Computed values

| formula | system | functional | remark | log10 of the ratio of the uptake rate on W(110) to that on Ta2O5 at 150 °C |
|---|---|---|---|---|
| clean tungsten (110) versus OH-terminated amorphous Ta2O5 (4.7 OH/nm²) | initial uptake of tetrakis(dimethylamido)hafnium after the inhibitor (dimethylamino)trimethylsilane (100 Pa; a full layer wherever it stays), at 10 Pa precursor | transition-state theory on r2SCAN+rVV10 (no better than guessing on published processes) | this method missed its lab check on sticking probabilities; first steps on ideal surfaces, not a film's selectivity; one patch of a glass that a learned potential made; the slab has a lower form; this approach missed its lab check on selectivity; uptake on W(110) may be too high | 31.5 |